{"formula": "CO₃Sn", "sg": "No. 62", "xc": "r²SCAN+rVV10", "remark": "has imaginary modes", "maximum imaginary frequency in the phonon spectrum (given as negative) [cm^-1]": -19, "highest lattice vibrational frequency [cm^-1]": 1609, "highest LO phonon frequency at Γ [cm^-1]": 1609}
{"formula": "H₄Na₂O₇Te₂", "sg": "No. 2", "case": "conduction-band electrons", "xc": "r²SCAN + spin-orbit coupling", "maximum PF/τ at room temperature [×10¹⁰ W/(m K² s)]": 10, "maximum PF/τ at 600 K [×10¹⁰ W/(m K² s)]": 16, "maximum PF/τ at 900 K [×10¹⁰ W/(m K² s)]": 19}
{"formula": "AlFeIn₂O₆", "sg": "No. 146", "xc": "r²SCAN+U and HSE06", "maximum longitudinal piezoelectric modulus e [C m⁻²]": 2.18, "highest longitudinal piezoelectric charge constant d [pC/N]": 9.0, "maximum piezoelectric strain constant in shear [pC/N]": 7.7, "magnitude of the hydrostatic piezoelectric strain constant [pC/N]": 8.0, "largest longitudinal piezoelectric voltage constant [mV m/N]": 51.6, "maximum thickness-mode electromechanical coupling coefficient k_t² [%]": 10.7}
{"formula": "ordered ZnSe₀.₅S₀.₅", "sg": "No. 160", "xc": "r2SCAN", "binding energy E_b of the Frohlich hole polaron [meV]": 33, "electron polaron binding energy (Fröhlich model) [meV]": 17}
{"formula": "Ga₂SeSi", "sg": "No. 122", "xc": "r2SCAN", "ion-clamped dielectric constant": 11.1, "lattice contribution to the permittivity ε_latt": 3.20, "index of refraction": 3.32, "optical anisotropy Δn": 0.065, "below-bandgap Fresnel reflectance": 0.289, "electronic dipole polarizability [Å³ per formula unit]": 17.0}
{"formula": "GeO₆Sc₂Zn", "sg": "No. 146", "case": "at 300 K", "xc": "r2SCAN", "cutoff frequency for 50% of the phonon heat transport in 100 nm grains [cm^-1]": 83, "cutoff frequency for 90% of the phonon heat transport in 100 nm grains [cm^-1]": 259}
{"formula": "AlCrS₄Zn", "sg": "No. 74", "xc": "r2SCAN", "distance between the nearest zinc and sulfur atoms [Å]": 2.33, "distance between the nearest aluminum and sulfur atoms [Å]": 2.41, "distance between the nearest chromium and sulfur atoms [Å]": 2.41}
{"formula": "Ba2YCu5S6", "sg": "C2/m", "xc": "HSE06", "ion-clamped dielectric constant": 6.41, "index of refraction": 2.53, "optical anisotropy Δn": 0.130, "below-bandgap Fresnel reflectance": 0.188, "electronic dipole polarizability [Å³ per formula unit]": 43.3}
{"formula": "CrO₄ScZn", "sg": "No. 74", "case": "at 300 K", "xc": "r²SCAN+U", "lattice contribution to the thermal conductivity along a within one grain of size 100 nm [W/mK]": 9.9, "b-axis lattice thermal conductivity of a single 100 nm grain [W/mK]": 11, "single-grain lattice thermal conductivity κ_l (c axis, 100 nm grain) [W/mK]": 9.8}
{"formula": "Mg₂PtSr", "sg": "No. 63", "xc": "r2SCAN", "Δa/a_0 in percent at a ΔV/V_0 of 1%": 0.22, "relative change in lattice constant b (%) for a volume expansion of 1%": 0.51, "relative change in cell parameter c (%) for a relative volume change of 1%": 0.27}
{"formula": "Ba₂O₆PrRu", "sg": "No. 12", "xc": "r2SCAN", "Ba phonon band center [cm^-1]": 89, "Pr phonon band center [cm^-1]": 155, "Ru phonon band center [cm^-1]": 264, "O phonon band center [cm^-1]": 362}
{"formula": "CuMoO₄", "sg": "No. 2", "xc": "HSE06", "ion-clamped dielectric constant": 4.70, "index of refraction": 2.17, "optical anisotropy Δn": 0.231, "below-bandgap Fresnel reflectance": 0.136, "electronic dipole polarizability [Å³ per formula unit]": 9.52}